Calculated properties

We ran DFT-LDA on the mercury zinc antimonide Hg2ZnSb2 in P3m1, No. 156 (biaxially strained by -1% in the (0001) plane) and found that its density of states within about 0.2 eV of the Fermi energy is 0.446 states/eV per atom. We ran DFT (r2SCAN) on the hafnium tantalum germanide HfTa2Ge2 in P4/mbm, No. 127 (uniaxially strained by +2% along [110]) and found that its density of states within about 0.2 eV of the Fermi energy is 0.249 states/eV per atom, its strain energy is 5.233 meV atom⁻¹ and its uniaxial stress (tension positive) is 4.755 GPa.